Computed values

r2SCAN meta-GGA run on TiVRhGa in F4̄3m, Ag_Rh, 1 in 8 finished: substitution energy = 3.29 eV
HSE06 hybrid DFT run on Pt2SnSi2 in P63/mmc, Al substituting for Sn, 1 in 8 (remark: doubtful: it includes the strain energy of another functional's geometry) finished: substitution energy = -0.72 eV
DFT (PBEsol) run on ordered In₀.₂₅Ga₀.₇₅P₀.₇₅Sb₀.₂₅ in Pm, Si_In, 1 in 4 (remark: doubtful) finished: substitution energy = 0.32 eV
r²SCAN+SOC run on MgScRhZn in F-43m, Pd substituting for Rh, 1 in 8 finished: substitution energy = -0.22 eV